α-cristobalite SiO2(101) with 4.9 single silanols per nm², etch step (*O)3SiBr + H2O(g) → (*O)2SiBr(OH) + *OH (H2O breaking the Si-O back bond), 1.63 nm² cell
functional: RPBE//r2SCAN+rVV10
remark: r2SCAN+rVV10 missed its lab check on barriers; a lower path may exist
Ea (reverse): 0.03 eV